First-principles data

According to PBE+D3, the (001) surface of high-temperature clinoenstatite (magnesium metasilicate) [C2/c, no. 15] (9.8 Å thick film) (remark: doubtful: it includes the strain energy of another functional's geometry) has a specific surface energy of 1.38 J/m^2.
According to revPBE, a B_C center (site 2 of 2) in C1 Ge1 Si2 [P3m1, no. 156] (doped with 25% boron) has a density of electronic states g(E) within roughly 0.4 eV on either side of the Fermi level of 0.165 states/eV per atom.